Relaxed structures from a DFT study of Li on Zn's site next to interstitial H in ZnSe (F-43m)

They can include metastable forms, forms that only their symmetry keeps from distorting, and reference structures, such as a clean host or a free molecule. Many lattices were held, and may come from another functional. Learned potentials proposed many of the starting structures, and made any amorphous part.

A supercell with the defect (1 H, 1 Li, 32 Se and 31 Zn atoms), relaxed in r2SCAN:
65
Lattice="0 11.333 0 -11.333 0 0 0 0 11.333" pbc="T T T"
Zn 0 5.651 0
Zn -8.493 2.84 0.07
H -0.721 10.613 0.72
Se -4.257 1.438 1.399
Se -7.06 4.273 1.426
Se -1.417 4.252 1.417
Se -9.895 7.077 1.4
Se -4.258 7.075 1.422
Se -7.082 9.917 1.416
Se -9.893 1.439 1.477
Se -1.571 9.763 1.569
Zn -8.48 0.026 2.832
Zn -5.67 2.837 2.841
Zn -11.307 2.853 2.832
Zn -8.496 5.663 2.84
Zn -2.833 5.654 2.833
Zn -5.679 8.501 2.832
Zn -2.909 0.091 2.908
Zn -11.243 8.426 2.908
Se -4.249 4.254 4.25
Se -7.078 7.084 4.249
Se -7.071 1.428 4.265
Se -1.4 1.438 4.256
Se -9.905 4.262 4.264
Se -1.422 7.075 4.258
Se -9.895 9.934 4.257
Se -4.258 9.912 4.258
Zn -5.668 0.009 5.668
Zn 0.001 0.001 5.683
Zn -8.509 2.825 5.686
Zn -2.84 2.837 5.671
Zn -11.324 5.665 5.668
Zn -5.671 5.663 5.671
Zn -8.496 8.492 5.67
Zn -2.831 8.502 5.679
Se -9.92 1.413 7.109
Se -4.264 1.428 7.072
Se -7.084 4.25 7.084
Se -1.426 4.273 7.06
Se -9.905 7.069 7.072
Se -4.248 7.084 7.078
Se -7.06 9.906 7.06
Se -1.416 9.917 7.082
Zn -2.832 0.026 8.481
Zn -5.686 2.824 8.508
Zn -0.07 2.84 8.494
Zn -8.509 5.647 8.509
Zn -2.84 5.662 8.496
Zn -11.307 8.501 8.481
Zn -5.67 8.492 8.496
Zn -8.493 11.263 8.493
Se -7.109 1.413 9.92
Se -1.477 1.44 9.894
Se -9.921 4.224 9.921
Se -4.264 4.262 9.904
Se -7.071 7.068 9.905
Se -1.4 7.076 9.895
Se -9.893 9.856 9.893
Se -4.257 9.934 9.895
Li -10.726 0.607 10.726
Zn -2.909 8.425 11.242
Zn -5.683 0.001 11.332
Zn -2.832 2.853 11.307
Zn -5.668 5.665 11.324
Zn -8.48 8.501 11.307

A supercell with the defect (1 H, 1 Li, 32 Se and 31 Zn atoms), relaxed in HSE06:
65
Lattice="0 11.333 0 -11.333 0 0 0 0 11.333" pbc="T T T"
Zn -8.497 2.836 0.066
H -0.73 10.604 0.729
Se -4.255 1.443 1.399
Se -7.063 4.27 1.425
Se -1.412 4.259 1.412
Se -9.891 7.079 1.399
Se -4.258 7.075 1.419
Se -7.074 9.921 1.412
Se -9.9 1.432 1.471
Se -1.577 9.757 1.575
Zn -8.477 0.027 2.826
Zn -5.67 2.842 2.842
Zn -11.307 2.855 2.825
Zn -8.492 5.663 2.842
Zn -2.828 5.658 2.828
Zn -5.676 8.505 2.828
Zn -2.909 0.095 2.907
Zn -11.238 8.426 2.908
Se -4.247 4.26 4.247
Se -7.073 7.086 4.247
Se -7.072 1.429 4.264
Se -1.4 1.442 4.255
Se -9.904 4.26 4.263
Se -1.419 7.075 4.258
Se -9.89 9.934 4.255
Se -4.258 9.914 4.258
Zn -11.327 0.007 5.676
Zn -5.669 0.01 5.67
Zn -8.51 2.823 5.687
Zn -2.842 2.841 5.67
Zn -11.322 5.663 5.67
Zn -5.672 5.661 5.672
Zn -8.492 8.49 5.67
Zn -2.828 8.505 5.675
Se -9.92 1.413 7.11
Se -4.263 1.429 7.073
Se -7.085 4.249 7.085
Se -1.425 4.269 7.063
Se -9.905 7.069 7.073
Se -4.247 7.086 7.073
Se -7.063 9.907 7.063
Se -1.412 9.921 7.074
Zn -2.825 0.027 8.478
Zn -5.687 2.823 8.511
Zn -0.066 2.836 8.497
Zn -8.511 5.646 8.511
Zn -2.842 5.663 8.491
Zn -11.307 8.508 8.478
Zn -5.669 8.491 8.492
Zn -8.496 11.267 8.496
Se -7.11 1.413 9.92
Se -1.471 1.433 9.901
Se -9.921 4.223 9.921
Se -4.263 4.261 9.904
Se -7.072 7.069 9.904
Se -1.399 7.078 9.89
Se -9.9 9.862 9.9
Se -4.255 9.934 9.89
Li -10.784 0.549 10.784
Zn -2.909 8.425 11.237
Zn -5.676 0.007 11.326
Zn -2.826 2.857 11.306
Zn -11.327 5.658 11.327
Zn -5.669 5.664 11.323
Zn -8.477 8.508 11.306

A supercell with the defect (1 H, 1 Li, 32 Se and 31 Zn atoms), relaxed in PBEsol:
65
Lattice="0 11.333 0 -11.333 0 0 0 0 11.333" pbc="T T T"
Zn -0.001 5.652 0.001
Zn -5.681 11.332 0.001
Zn -8.491 2.842 0.083
H -0.698 10.635 0.697
Se -4.258 1.439 1.4
Se -7.057 4.276 1.431
Se -1.417 4.251 1.417
Se -9.893 7.075 1.401
Se -4.256 7.078 1.421
Se -7.082 9.916 1.417
Se -9.898 1.435 1.479
Se -1.562 9.772 1.561
Zn -8.479 0.025 2.833
Zn -5.672 2.835 2.845
Zn -11.308 2.854 2.833
Zn -8.497 5.661 2.845
Zn -2.833 5.655 2.833
Zn -5.678 8.501 2.833
Zn -2.9 0.086 2.9
Zn -11.247 8.433 2.9
Se -7.076 1.428 4.268
Se -1.401 1.439 4.258
Se -9.905 4.257 4.268
Se -4.251 4.255 4.251
Se -7.078 7.082 4.251
Se -1.421 7.077 4.256
Se -9.894 9.932 4.258
Se -4.255 9.912 4.256
Zn -5.666 0.009 5.666
Zn -0.001 -0.001 5.681
Zn -8.517 2.816 5.695
Zn -2.846 2.836 5.672
Zn -11.324 5.667 5.666
Zn -5.677 5.656 5.677
Zn -8.498 8.488 5.672
Zn -2.833 8.5 5.678
Se -9.927 1.406 7.118
Se -4.269 1.428 7.076
Se -7.091 4.242 7.091
Se -1.43 4.276 7.057
Se -9.905 7.065 7.076
Se -4.251 7.082 7.078
Se -7.057 9.903 7.057
Se -1.417 9.916 7.082
Zn -2.833 0.025 8.479
Zn -5.695 2.816 8.517
Zn -0.083 2.842 8.491
Zn -8.517 5.638 8.517
Zn -2.845 5.661 8.498
Zn -11.308 8.5 8.479
Zn -5.672 8.488 8.497
Zn -8.491 11.25 8.491
Se -7.118 1.406 9.927
Se -1.479 1.435 9.898
Se -9.927 4.215 9.927
Se -4.268 4.257 9.906
Se -7.076 7.065 9.905
Se -1.401 7.075 9.894
Se -9.898 9.855 9.898
Se -4.258 9.932 9.893
Li -10.655 0.678 10.655
Zn -2.901 8.433 11.247
Zn -2.833 2.854 11.308
Zn -5.666 5.668 11.325
Zn -8.479 8.5 11.308

A supercell with the defect (1 H, 1 Li, 32 Se and 31 Zn atoms), relaxed in RPBE:
65
Lattice="0 11.333 0 -11.333 0 0 0 0 11.333" pbc="T T T"
Zn -5.685 -0.001 0.001
Zn -0.002 5.648 0.001
Zn -5.661 5.673 -0.001
Zn -8.505 2.828 0.123
H -0.655 10.678 0.653
Se -4.264 1.445 1.398
Se -7.059 4.275 1.438
Se -1.419 4.251 1.419
Se -9.89 7.07 1.397
Se -4.239 7.095 1.413
Se -7.082 9.914 1.419
Se -9.951 1.383 1.453
Se -1.515 9.818 1.513
Zn -8.487 0.027 2.823
Zn -11.306 2.847 2.823
Zn -2.83 5.664 2.831
Zn -5.67 8.503 2.832
Zn -2.878 0.098 2.877
Zn -5.673 2.835 2.857
Zn -8.5 5.661 2.856
Zn -11.235 8.456 2.877
Se -1.41 7.094 4.239
Se -4.239 9.923 4.239
Se -7.086 1.425 4.272
Se -1.397 1.443 4.263
Se -9.909 4.248 4.272
Se -4.25 4.264 4.252
Se -7.069 7.081 4.251
Se -9.888 9.935 4.263
Zn -5.661 0.004 5.661
Zn -8.53 2.804 5.709
Zn -2.855 2.832 5.673
Zn -5.686 5.647 5.686
Zn -11.331 5.672 5.662
Zn -8.499 8.476 5.673
Zn -2.831 8.502 5.668
Zn -0.001 11.331 5.685
Se -9.937 1.397 7.142
Se -4.272 1.425 7.087
Se -7.099 4.234 7.099
Se -1.438 4.274 7.059
Se -9.909 7.061 7.086
Se -4.251 7.082 7.069
Se -7.058 9.896 7.057
Se -1.419 9.914 7.082
Zn -2.824 0.026 8.487
Zn -5.709 2.804 8.53
Zn -0.123 2.829 8.504
Zn -8.529 5.624 8.53
Zn -2.858 5.659 8.5
Zn -11.307 8.509 8.487
Zn -5.674 8.477 8.499
Zn -8.504 11.21 8.504
Se -7.143 1.396 9.936
Se -9.937 4.191 9.936
Se -4.272 4.248 9.91
Se -7.086 7.061 9.909
Se -1.399 7.069 9.888
Se -4.264 9.934 9.888
Se -1.453 1.382 9.951
Se -9.951 9.88 9.95
Li -10.531 0.802 10.531
Zn -2.879 8.454 11.234
Zn -2.823 2.846 11.307
Zn -8.487 8.51 11.306
